Calculated properties

1. gas-phase TaCl2 fragmenting into TaCl and atomic chlorine: CCSD(T)//ωB97X-D3(BJ) (remark: not checked against measurements; includes a large, rough spin-orbit shift; a ground state's spin is unsure) bond dissociation energy at 0 K 5.01 eV
2. Ti at the Σ5 (210)[001] symmetric tilt grain boundary in fcc Rh, substituting for Rh, 6.19 solute atoms per nm²: PBEsol + Landauer transport (remark: the same calculation in r2SCAN missed its lab check on pure metals' clean boundaries; may not be converged) specific resistance added to the clean boundary's 0.486 fΩ m², specific resistance 0.803 fΩ m², mean electron reflection probability 65.3 %, Landauer conductance per area 0.8128 ×10¹⁵ S/m²
3. gaseous NbCl4(NHMe)⁺, doublet, cation of: tetrachloro(methylamido)niobium: ωB97X-D3(BJ) (remark: the ion is at best metastable) zero-point energy 1.598 eV
4. reactant complex of the gas-phase reaction MoH2Cp2 + SiCl(OSiH3)3 → MoH2CpCl + Si(OSiH3)3(cyclo[CHCHCHCHCH]), singlet; second reactant: a molecular model of a chloride; surface modeled: silica: r2SCAN-D4//ωB97X-D3(BJ) (remark: not checked against measurements) enthalpy at 298 K relative to the separated reactants -26.8 kJ/mol